Calculated properties

BaMg2In4Ga (space group R-3m) / r²SCAN / n(Ga 4s) per atom summed over filled states: 1.3 / DOS-weighted average of E − E_F over occupied Ga 4s states: -5.62 eV / n(Ga 4p) per atom summed over filled states: 2.0 / DOS-weighted average of E − E_F over occupied Ga 4p states: -4.05 eV
BaCu₃Ga (space group Imma) / r²SCAN / n(Ba 5p) per atom summed over filled states: 6.0 / DOS-weighted average of E − E_F over occupied Ba 5p states: -13.78 eV / n(Cu 3d) per atom summed over filled states: 9.8 / DOS-weighted average of E − E_F over occupied Cu 3d states: -3.02 eV / n(Ga 4s) per atom summed over filled states: 1.5 / DOS-weighted average of E − E_F over occupied Ga 4s states: -6.64 eV